DFT results

We ran diffusion Monte Carlo on cohesion (with LDA's fixed nodes) on C3 Sc4 (#220) and found that its cohesive energy by diffusion Monte Carlo is 6.00 eV per atom. When Cu2 Mg1 O8 P2 (#1) is calculated with r²SCAN+U, the calculated band gap is 2.12 eV.